Computed values

At the HSE level, a (001)-oriented surface of La$_2$NiAgZn (space group P2$_1$/m, #11) (6.9 Å film) shows a work function of 2.82 eV.